First-principles data

## Ga<sub>2</sub>SeS<sub>4</sub> in I4/m
LC-ωPBE results
remark: doubtful: it includes the strain energy of another functional's geometry
enthalpy of mixing ΔH<sub>mix</sub> from the I4/m end members Ga<sub>2</sub>Se<sub>5</sub> and Ga<sub>2</sub>S<sub>5</sub>: -113.5 meV/atom